First-principles data

1. rhombohedral GeSb2Te4 (R3m), sheet, 1L: HSE03 (remark: doubtful) EA 4.2 eV
2. orthorhombic Ti2TaMo3 (Cmmm), (010) face, 9.2 Å thin film: WC (remark: doubtful: it includes the strain energy of another functional's geometry) surface energy per unit area 2.6 J/m^2
3. rhombohedral BiRuO3 (R3c), Cd atom occupying a Bi lattice site, site fraction 1/6: PET-OMAD-S (machine-learned potential) substitution energy 0.2 eV
4. cubic NaAgO (F-43m), (110) face, 10.1 Å thin film: DFT (r2SCAN) EA 3.5 eV